First-principles data

formula; space group; method; DOS near E_F (about ±0.2 eV) [states/eV per atom]; average Fermi velocity [10⁵ m/s]
bismuth (Bi); P63/mmc; DFT (LDA); 0.637; 11.15
TaNbP2; Pmm2; SCAN; 0.165; 3.718